Calculations on the (100) surface of Cd2HgTe3 (Pmn21) (4.6 Å film) with r²SCAN+rVV10 yield an ionization potential (IP) of 5.44 eV.